alpha-quartz SiO2 in P3221, Sn on Si's site next to a vacancy of O, charge 0
functional: r2SCAN meta-GGA
remark: such values missed their lab check
initial-state O 1s binding-energy shift from the perfect crystal (one atom 3.4 Å from the defect's centre, the lower in value of 2 sorts there): -0.04 eV
initial-state O 1s binding-energy shift from the perfect crystal (one atom 3.4 Å from the defect's centre, the higher in value of 2 sorts there): 0.07 eV
initial-state O 1s binding-energy shift from the perfect crystal (one atom 3.6 Å from the defect's centre): 0.10 eV
initial-state O 1s binding-energy shift from the perfect crystal (one atom 3.9 Å from the defect's centre): 0.15 eV